Calculated properties

At the r²SCAN level, the (100) facet of Ga3 Ta2 in P4/m, no. 83 (15.8 Å thick) (remark: doubtful: it includes the strain energy of another functional's geometry) shows a surface energy of 1.9 J/m^2.

At the GGA-PBE level, the (112̄0) facet of Be1 O2 Zn1 in P3m1, no. 156 (4.5 Å thick) shows a surface energy of 0.7 J/m^2.

According to GGA-PBEsol, the (110) facet of Hf1 N3 Ti2 in I4/mmm, no. 139 (4.3 Å thick) has a surface energy of 1.6 J/m^2.

According to DFT-LDA, the (111) facet of Li3 Sb1 in Pm3̄m, no. 221 (9.5 Å thick) has a surface energy of 0.5 J/m^2.

According to EAM (force field), the (110) facet of Co1 Cu3 in Pmmm, no. 47 (4.1 Å thick) has a surface energy of 1.6 J/m^2.

According to r²SCAN, the (001) facet of pyrite-type RhTe₂ (6.4 Å thick) has a surface energy of 0.5 J/m^2.

At the SevenNet-0 (machine-learned potential) level, the (100) facet of Ni1 Pt1 Si2 in Pmn2₁, no. 31 (7.0 Å thick) shows a surface energy of 1.0 J/m^2.

At the GGA-PBE level, the (10-10) surface of C14 HfAl2 in P63/mmc (13.5 Å film) (remark: doubtful: it includes the strain energy of another functional's geometry) shows a surface energy of 1.8 J/m^2.

According to GGA-PBEsol, the (112̄0) facet of N2 Si1 Zn1 in P3m1, no. 156 (4.6 Å thick) (remark: doubtful: it includes the strain energy of another functional's geometry) has a surface energy of 1.7 J/m^2.

At the GGA-PBE level, the (100) facet of Bi1 Cu1 O1 Se1 in P4/nmm, no. 129 (7.9 Å thick) shows a surface energy of 0.4 J/m^2.

According to SevenNet-l3i5 (machine-learned potential), the (010) facet of Cd1 Sb1 in Pbca, no. 61 (12.4 Å thick) has a surface energy of 0.3 J/m^2.

According to r²SCAN, the (112̄0) facet of C4 Si3 Ta1 in P3m1, no. 156 (7.9 Å thick) (remark: doubtful: it includes the strain energy of another functional's geometry) has a surface energy of 2.3 J/m^2.

According to MACE-MPA-0 (machine-learned potential), the (110) surface of chalcopyrite CuGaSe2 in I-42d (13.8 Å film) has a surface energy of 0.4 J/m^2.

According to rSCAN, the (001) surface of MnGe in P213 (4.7 Å film) (remark: doubtful: it includes the strain energy of another functional's geometry) has a surface energy of 1.1 J/m^2.

At the r²SCAN level, the (100) facet of Ru2 Si1 in Pnma, no. 62 (10.5 Å thick) shows a surface energy of 2.7 J/m^2.

According to r²SCAN, the (0001) surface of Li3Ga2 in R-3m (4.6 Å film) has a surface energy of 0.7 J/m^2.

According to GGA-PBEsol, the (112̄0) facet of Ag1 Al3 Cu1 in P3m1, no. 156 (8.4 Å thick) has a surface energy of 1.0 J/m^2.

At the PBE+D3(BJ) level, the (112̄0) facet of ordered ZnSe₀.₅Te₀.₅ in P3m1, no. 156 (4.2 Å thick) (remark: doubtful: it includes the strain energy of another functional's geometry) shows a surface energy of 0.4 J/m^2.

At the GGA-PBEsol level, the (100) facet of Cd1 Ga2 Pd1 Sr1 in P4/nmm, no. 129 (4.4 Å thick) shows a surface energy of 0.9 J/m^2.

According to GGA-PBEsol, the (112̄0) facet of C1 Hf1 Mo1 N1 in P3m1, no. 156 (7.4 Å thick) has a surface energy of 2.9 J/m^2.

According to DFT-LDA, the (010) facet of Ni1 Pd1 Si2 in Pmc2₁, no. 26 (11.7 Å thick) (remark: doubtful: it includes the strain energy of another functional's geometry) has a surface energy of 2.3 J/m^2.

At the PET-OMat-S (machine-learned potential) level, the (110) facet of CsCl-type CsH (10.9 Å thick) shows a surface energy of 0.1 J/m^2.

According to GGA-PBEsol, the (100) facet of Ca1 N2 in I4/mmm, no. 139 (5.3 Å thick) has a surface energy of 0.7 J/m^2.

At the PET-OMAD-S (machine-learned potential) level, the (112̄0) facet of Mo1 N2 Ti1 in P6̄m2, no. 187 (7.2 Å thick) shows a surface energy of 2.3 J/m^2.